{"formula": "Sr2PdPt3Sn4", "sg": "P-4m2", "xc": "r²SCAN", "shortest Pt–Sn distance [Å]": 2.66, "shortest Pd–Sn distance [Å]": 2.67, "shortest Sr–Pd distance [Å]": 3.50}
{"formula": "As₂RuZr₆", "sg": "P6̄2m", "xc": "r²SCAN", "optical dielectric constant (real part, 633 nm)": -1.9, "absorptive part ε2 of the complex permittivity for 633 nm light": 21}
{"formula": "LaSc2Ga4", "sg": "Immm", "xc": "r²SCAN", "La 5d PDOS at EF (states/eV/La atom)": 0.72, "La 4f PDOS at EF (states/eV/La atom)": 0.087, "Sc 3d PDOS at EF (states/eV/Sc atom)": 1.08, "Ga 4s PDOS at EF (states/eV/Ga atom)": 0.022, "Ga 4p PDOS at EF (states/eV/Ga atom)": 0.22}
{"formula": "N₂SZr₂", "sg": "P6₃/mmc", "xc": "r²SCAN", "Pugh ratio (K/G)": 2.20, "longitudinal acoustic velocity [km/s]": 7.04, "speed of sound (transverse waves) [km/s]": 3.74, "Debye velocity [km/s]": 4.18, "θD [K]": 510, "κ_min [W/mK]": 1.4}